Crystal, Space group, System, Theory, Remark, Result
lanthanum platinum borocarbide, I4/mmm, -, HSE06, -, density of states N(E) averaged over approximately EF ± 0.4 eV 0.288 states/eV per atom
Ti₃Nb₃Si₄, Amm2, "neutral missing Ti atom (VTi) (6-fold site), 30-atom cell, from the pure elements", mBEEF, doubtful: it includes the strain energy of another functional's geometry, defect formation energy 3.80 eV
Co₃Pt₄Ni, I4/mmm, -, PBEsol, -, E_f -0.08 eV/atom
Na2LiIrCl6, R3, "neutral Cu interstitial, 40-atom cell, from the pure elements", r2SCAN+D3(BJ)-ATM, -, defect formation energy 1.92 eV
ordered ZrIn₀.₅Al₀.₅ (110), Pmmm, 10.0 Å film, PBEsol, -, vacuum work function 4.20 eV
thortveitite (scandium pyrosilicate), C2/m, "Pb dopant on a Sc site (PbSc), 1 in 6", HSE06, doubtful: it includes the strain energy of another functional's geometry, substitution energy 8.08 eV
ordered In₀.₂Ga₀.₈As₀.₂Sb₀.₈, R3m, "neutral antisite As on the Sb sublattice (AsSb) (site 4 of 4), 30-atom cell, from the pure elements", HSE06, doubtful: it includes the strain energy of another functional's geometry, defect formation energy -0.21 eV
L12 Ni₃Fe (311), Pm3̄m, 6.3 Å film, HSE06, -, calculated E_gap 0.00 eV
Zn₃In, -, "slab cut parallel to the (001) plane, about 8 Å thick", HSE12s, -, calculated E_gap 0.00 eV
MoNi₂ (001), I4/mmm, 16.1 Å film, LDA, -, vacuum work function 4.58 eV
Ti4GaSn, P-6m2, "(11-20) surface, 9.2 Å film", rev-vdW-DF2, -, vacuum work function 4.54 eV
manganese aluminum, Pm3̄m, "Nb dopant on an Al site (NbAl), 1 in 16", PBEsol, -, density of states N(E) averaged over approximately EF ± 0.4 eV 0.933 states/eV per atom; spin polarization near EF -75.71 %; largest single-site spin moment (m_max) 1.928 μB
WReO₆, Amm2, "2D form, 1 layer", rev-vdW-DF2, -, E_f -1.84 eV/atom
ordered In₀.₅Al₀.₅Se, Cc, -, HSE06, -, calculated largest energy gap near the Fermi level 1.153 eV; calculated HOMO-LUMO gap 1.153 eV
MgIn₂P₂ (101̄0), P6₃/mmc, 13.6 Å film, LDA, -, vacuum work function 4.90 eV
Mn₂AuN, R3̄m, "neutral missing Au atom (VAu), 28-atom cell, from the pure elements", HSE06, doubtful: it includes the strain energy of another functional's geometry, defect formation energy 1.12 eV
CaHgBr₂ (112̄0), R3̄m, 8.3 Å film, PBEsol, -, calculated E_gap 1.95 eV
TaPt₃Se₈, P3̄m1, "Cl dopant on a Se site (ClSe) (site 2 of 4), 1 in 24", r²SCAN, doubtful: it includes the strain energy of another functional's geometry, substitution energy 0.45 eV
chalcopyrite BeGeAs₂ (110), -, 7.6 Å film, PBEsol, -, E_vac − E_CBM 4.75 eV
BaZrGeO₅, C2/c, "Bi dopant on a Ge site (BiGe), 1 in 4", SCAN+rVV10, doubtful: it includes the strain energy of another functional's geometry, substitution energy 4.12 eV
Pt₂PdIn₄ (101̄1), R3̄m, 7.2 Å film, r²SCAN, "doubtful: the k-mesh, or the interpolation on it, may be too coarse", density of states N(E) averaged over approximately EF ± 0.2 eV 0.396 states/eV per atom
Lu₂GeSiO₇, Cm, "neutral missing O atom (VO) (site 2 of 5), 33-atom cell, from the pure elements", r²SCAN, -, defect formation energy 6.33 eV
InSbTe₂ (112̄0), R3m, 6.4 Å film, WC, -, E_vac − E_CBM 4.22 eV
Ti6HfIn, Amm2, -, r²SCAN, -, V/N 18.4 A^3/atom
Mn₈Co, I4/mmm, -, r²SCAN, not the ground state; doubtful, V/N 10.4 A^3/atom
Mg₇Sc₇P₂Se₁₂, P1, far pair, r²SCAN, -, density of states N(E) averaged over approximately EF ± 0.4 eV 0.485 states/eV per atom
Nb₄W₂RuCu, R3̄m, "Mo dopant on a W site (MoW), 1 in 8", PBEsol, -, density of states N(E) averaged over approximately EF ± 0.4 eV 0.604 states/eV per atom
MoCo₂Ni, I4̄m2, -, PBEsol+DMFT, -, maximum long-time d-shell magnetic moment in the paramagnetic phase 0.412 μB; largest equal-time local magnetic moment of any d shell 1.768 μB
SrAg₂InGa, Imm2, -, rMS-RPBEl, -, density of states N(E) averaged over approximately EF ± 0.2 eV 0.460 states/eV per atom
Li2ThTl2S4, C2/m, "neutral Tl vacancy, 36-atom cell, from the pure elements", HSE06, doubtful: it includes the strain energy of another functional's geometry, defect formation energy 2.07 eV
LaCoN₃, C2/m, "neutral missing N atom (VN) (site 1 of 3), 30-atom cell", PBEsol, -, calculated largest energy gap near the Fermi level 0.258 eV; calculated HOMO-LUMO gap 0.258 eV
post-perovskite NaZnF3, Cmcm, -, PBEsol+SOC, -, calculated largest energy gap near the Fermi level 4.081 eV; calculated HOMO-LUMO gap 4.081 eV